Computed values

According to r2SCAN, a gadolinium substitutional on zinc in cubic Zn4SeS3 in P-43m, no. 215 (ordered alloy) has a nearest-neighbour Gd–S distance, charge state -1 of 2.61 Å and an off-centre displacement of the Gd atom at charge -1 of 0.26 Å.